Crystal	Symmetry	Case	Functional	Computed band gap [eV]	observed
ordered CdSe0.25Te0.75	P3m1, trigonal	-	HSE06+D3(BJ)	1.26	-
PdAuSn8	C222	-	LDA	0.00	-
Zn4Mn3Fe	P4/mmm, tetragonal	+2% (001) biaxial strain	GGA-PBEsol	0.00	-
As2Te3	-	ultrathin sheet, uniaxial strain of +0.75% parallel to the shortest primitive vector	HSE	0.99	-
ordered In0.6Al0.4As	R3m, rhombohedral	-	HSE03	0.74	-
SnCd2GeO6	R3, rhombohedral	+2.4% (0001) biaxial strain	HSE06@PBE	2.28	-
CrB-type CaSi	-	-3% axial strain in the [010] direction	AM05	0.00	-
CaPd2As2	I4/mmm	-3% biaxial strain in the (001) plane	r²SCAN	0.00	unstrained CaPd2As2 (ThCr2Si2 type, collapsed tetragonal, I4/mmm): band gap = 0 eV (a metal, no gap)
Ga3Ge	C2/m, monoclinic	-	GGA-PBE	0.00	-
ordered HfS1.75Se0.25	P3m1, trigonal	-	PBE0@PBE	2.07	-
Sc3GaO6	R3, rhombohedral	-0.5% (0001) biaxial strain	optB88-vdW	4.27	-
Cu2BiBr	P-6m2	-	HSEsol	0.00	-
Sb2Se2Te	-	ultrathin sheet, -1.5% equibiaxial in-plane strain	HSE06@PBE	1.35	-
SnZnTi6	P-6m2, hexagonal	(11-20)-plane biaxial strain: +1%, cell clamped out of plane	HSE	0.00	-
Na2SeCl3I3	R3m, rhombohedral	at 2 GPa	HSE06@PBE	1.33	-
zincblende ZnS	-	+1.5% (001) biaxial strain	HSE06@PBE	3.04	unstrained ZnS (β, F-43m): band gap = 3.6 eV (0 K)